First-principles data

FeB-type TiSi (Pnma), (100) surface, 9.7 Å film by PET-OMAD-S (machine-learned potential) => E_surf 2.5 J m⁻²
Sb2SeTe2(0 1 0) (C2/m, #12), 8.4 Å slab by PET-MAD-S 1.6+D3(BJ) (machine-learned potential) => E_surf 0.4 J m⁻²
SnSi2 (tin silicide) (I4/mmm, #139), (1 1 0) surface plane, 7.1 Å slab by SCAN (remark: doubtful: it includes the strain energy of another functional's geometry) => E_surf 0.6 J m⁻²
TaP (tantalum phosphide) (I41md, #109), (1 1 0) surface plane, 4.7 Å slab by GGA-PBEsol => E_surf 2.3 J m⁻²
CuPt-type In0.5Ga0.5P(11-20), 10.0 Å slab by DFT-LDA (remark: doubtful: it includes the strain energy of another functional's geometry) => E_surf 0.8 J m⁻²
YSeH(11-20) (P-6m2, #187), 5.7 Å slab by GGA-PBE (remark: doubtful: it includes the strain energy of another functional's geometry) => E_surf 1.1 J m⁻²
fcc Al(1 1 0), 4.3 Å slab by EAM (force field) => E_surf 1.1 J m⁻² [expt.: Al (fcc, Fm-3m): mean surface energy = 1.169 J/m² (polycrystal, ultrasonic measurement)]
Al3NP2(11-20) (P3m1, #156), 5.4 Å slab by GGA-PBEsol => E_surf 0.8 J m⁻²
CaBGeP(1 0 0) (P4/nmm, #129), 6.0 Å slab by DFT-LDA (remark: doubtful: it includes the strain energy of another functional's geometry) => E_surf 0.9 J m⁻²
WSn2 (P6222), (0001) surface, 10.0 Å film by PET-OMAD-S (machine-learned potential) => E_surf 0.8 J m⁻²
HfCo2Si (hafnium cobalt silicide) (P4/mmm, #123), (1 1 0) surface plane, 7.9 Å slab by GGA-PBEsol => E_surf 1.8 J m⁻²
Ta3Ge4Si2 (C222), (001) surface, 6.7 Å film by GGA-PBEsol => E_surf 2.0 J m⁻²